First-principles data

Cu (copper) (Fm-3m, No. 225), freestanding 1.14-nm-thick (110)-oriented thin film, 9 atomic layers, with 5.5 F atoms/nm² adsorbed in an ordered layer on the top face; r²SCAN; vertical distance of fluorine above the slab's uppermost atom 1.42 angstrom; shortest F(ads)–Cu interatomic distance 1.92 angstrom
TaP (tantalum monophosphide) (I41md, No. 109), freestanding 0.57-nm-thick (001)-oriented thin film, 4 atomic layers, unlike faces with the top one Ta-terminated, with 9 F atoms/nm² adsorbed in an ordered layer on the top face; r²SCAN; vertical distance of fluorine above the slab's uppermost atom 1.43 angstrom; shortest F(ads)–Ta interatomic distance 2.19 angstrom